Simulation summary

formula & symmetry & method & remark & mean electron effective mass [electron masses] \\
\hline
Pb6SSeTe4 & No. 156 & r2SCAN+rVV10 & doubtful & 0.15 \\
F$_8$Li$_5$Y & I-4m2 & r2SCAN & - & 0.75 \\
AgAlSiO4 & I-4 & r2SCAN & - & 0.46 \\
Al$_2$Li$_2$Se$_3$Te & C2 & LDA & - & 0.36 \\
Cl$_4$Cs$_2$Zn & I4/mmm & r2SCAN & - & 0.55 \\
SnBr2I2 & C2/c & MGGAC & doubtful & 2.90 \\
AgBr$_2$Cl$_4$Fr$_2$Sc & I4/mmm & r2SCAN & doubtful & 0.60 \\
GaInS$_3$TeZn & P1 & WC & - & 0.18 \\
ZnAgVO4 & I-4 & r2SCAN & doubtful & 2.10 \\
CaCd2ZnSe4 & R3m & PBEsol & - & 0.10 \\
AlInO$_6$SnSr & R3 & LDA & - & 0.35 \\
GeLaNaO$_4$ & P4/nmm & PBEsol & - & 0.34 \\
AgF$_6$GaSn & P3 & TASK & doubtful & 0.95 \\
CaIn2O4 & P21/m & HSE06 & - & 0.33 \\
AsHHgSi & P3m1 & rev-vdW-DF2 & - & 0.26 \\
Al2Ga2SbAs3 & Pmm2 & TPSS & - & 0.14 \\